Computed values

| formula | space group | theory | remark | magnetic moment [μ_B/atom] |
|---|---|---|---|---|
| Ca₂PbI₆ | P-31m, #162 | rev-vdW-DF2 | - | 0.0 |
| La₃BiO₄Se₃ | Amm2, #38 | DFT (r2SCAN) | - | 0.0 |
| PrPdSn | P-62m, #189 | DFT (r2SCAN) | 4f moments left out | 0.0 |
| Na2SnS3 | C2/m | DFT (r2SCAN) | - | 0.0 |
| tungsten digermanide | I4/mmm, #139 | r²SCAN+rVV10 | - | 0.0 |
| Pt₂CuZn | P4/mmm, #123 | DFT (r2SCAN) | - | 0.0 |
| ordered Mg₀.₅Hg₀.₅O | R-3m, #166 | r²SCAN+rVV10 | - | 0.0 |
| K₄FeCrO₈ | P2₁/m, #11 | DFT (r2SCAN) | - | 0.0 |
| WN2 | P-6m2 | r²SCAN+rVV10 | - | 0.0 |
| half-Heusler VRuSb | - | r²SCAN+rVV10 | - | 0.0 |
| rubidium hydrosulfide | Pnma, #62 | DFT (r2SCAN) | - | 0.0 |
| MgSb2Te4 | C2/m | r²SCAN+rVV10 | - | 0.0 |